Calculated properties

We ran optB88-vdW on HfZrIn (space group #129) and found that its near-Fermi-level density of states (DOS, window half-width ≈ 0.2 eV) is 0.908 states/eV per atom.

We ran HISS on Rh<sub>3</sub>Sn (space group #139) and found that its near-Fermi-level density of states (DOS, window half-width ≈ 0.2 eV) is 0.574 states/eV per atom and its average electron speed at the Fermi level is 4.266 10⁵ m/s.

We ran sX-LDA on Hf<sub>2</sub>MoPd (space group #225) and found that its near-Fermi-level density of states (DOS, window half-width ≈ 0.2 eV) is 0.396 states/eV per atom and its average electron speed at the Fermi level is 4.937 10⁵ m/s.

When iron monosilicide (space group #221) (+2% (111) biaxial strain, out-of-plane dimension fixed) is calculated with rev-vdW-DF2, the near-Fermi-level density of states (DOS, window half-width ≈ 0.2 eV) is 0.372 states/eV per atom, the energy relative to the unstrained structure is 12.47 meV per atom and the mean in-plane stress σ<sub>∥</sub> (positive = tensile) is 9.286 GPa.

We ran r²SCAN+rVV10 on Nb<sub>2</sub>PtNi (space group #139) and found that its near-Fermi-level density of states (DOS, window half-width ≈ 0.2 eV) is 0.698 states/eV per atom, its average electron speed at the Fermi level is 5.177 10⁵ m/s, its Drude ħω_p (rms average over x, y and z) is 6.448 eV, its ω<sub>p</sub> (basal plane) is 6.574 eV, its unscreened plasma frequency along c is 6.189 eV and its direction-averaged resistivity scaling figure of merit (ρ<sub>0λ</sub>) is 7.625 10⁻¹⁶ Ω m².

We ran r²SCAN+D3(BJ) on tin(II) telluride (space group #63) and found that its near-Fermi-level density of states (DOS, window half-width ≈ 0.2 eV) is 0.141 states/eV per atom.

When CsF2 (space group I4/mmm) (+3.6% shear strain between [110] and [001]) is calculated with DFT-r2SCAN, the near-Fermi-level density of states (DOS, window half-width ≈ 0.2 eV) is 0.597 states/eV per atom, the average electron speed at the Fermi level is 3.909 10⁵ m/s, the energy relative to the unstrained structure is 0.797 meV per atom and the shear stress is 0.330 GPa.

We ran DFT (LDA) on ZnPbPAs (space group #160) (in the ZnSnPAs lattice) and found that its near-Fermi-level density of states (DOS, window half-width ≈ 0.2 eV) is 0.072 states/eV per atom.